alpha-alumina, diffusion of interstitial cobalt, path: the lowest for long-range travel along one line, charge +3
functional: r²SCAN
remark: a change of spin could lower the barrier; the supercell may bias an open shell's anisotropy; a doubtful electronic state; not checked against measurements
energy barrier to migration with the cell volume changed hydrostatically by -1.5%: 3.062 eV
energy barrier to migration with the cell volume changed hydrostatically by +1.5%: 2.788 eV
Em at -2% biaxial (001) in-plane strain: 3.203 eV
Em at +2% biaxial (001) in-plane strain: 2.688 eV
activation energy for migration in the most favorable orientation, uniaxially stressed along [100] to -1% strain: 2.961 eV
activation energy for migration in the most favorable orientation, uniaxially stressed along [100] to +1% strain: 2.862 eV

6-atom bismuth nucleus on the surface of monolayer MoTe2, not reacted with the substrate
functional: HSE06+D3(BJ)//r2SCAN+rVV10
remark: the same calculation in r2SCAN+rVV10 missed its lab check; the flat form isn't level
energy of the non-flat (heaped or upright) geometry referenced to the flat-lying geometry: -1.70 eV

short-circuited TiN(111)/Hf0.5Zr0.5O2(001)/TiN(111) capacitor with a polar Pca2_1 film and Ti-terminated electrodes, 8 cation planes thick, ordered alloy, rock-salt TiN strained to fit the film, abrupt single-domain model, polarization counted from cubic fluorite, with 1/2 O added and 1/2 H added for each outermost cation at its top interface
functional: PBEsol on r2SCAN+rVV10 geometries
remark: not checked against measurements
shift in the average of the top and bottom electron barriers on switching the polarization from down to up: 0.38 eV
net energy change on reversing the polarization from down to up: -0.16 J m-2

3C-silicon carbide (F-43m, no. 216), B_Si–B_Si, 3C polytype, charge state -1, point group Cs
functional: r²SCAN
mean bond length d_B–C over 3 bonds of the defect B that forms the shortest single B–C contact: 1.662 Å
d(B–C) (4th shortest bond at the defect): 1.673 Å
net integrated spin magnetization: 1 Bohr magnetons

cubic Y2O3 (Ia-3), Al on Y's site next to Ge on Y's site, charge -1, on the Y site with 6 O at 2.25 to 2.33 Å and the Y site with 6 O at 2.28 Å, atom: Ge with 3 O at 1.90 to 2.04 Å, part of the defect
functional: PBEsol ΔSCF on r2SCAN geometries
remark: such values missed their lab check
Ge 2p core-level binding energy shift relative to substitutional Ge on the Y site in charge state +1: -1.83 eV

zirconia (P42/nmc, no. 137), Y_Zr
functional: DD-RSH-CAM
remark: this method missed its lab check
(1-/1+) charge transition level above the VBM: 2.14 eV
(1-/1+) charge transition level below the CBM: 4.50 eV

inward migration of F at the ZrSi2(021) surface with Si termination, setting with b > a > c, 1.6 F per nm², inward path from the most stable surface site to the most stable site up to 2.58 Å deep
functional: RPBE + harmonic transition-state theory on rescaled rev-vdW-DF2 geometries and vibrations
remark: not checked against measurements
log₁₀(k/s⁻¹) at 200 °C: -18.2
log₁₀(k/s⁻¹) at 300 °C: -12.8
log₁₀(k/s⁻¹) at 400 °C: -9.1

beta-gallium oxide, Ca_Ga–Cl_O, charge +1, spin 1/2, on the O site with 3 Ga at a mean 1.91 Å and the Ga site with 6 O at a mean 2.00 Å, about C1 symmetry, nucleus: O with 2 Ga at 1.91 to 2.07 Å and 1 Ca at 2.36 Å, with the most spin
functional: HSE
p-orbital spin population in the atom's PAW sphere: 0.692 electrons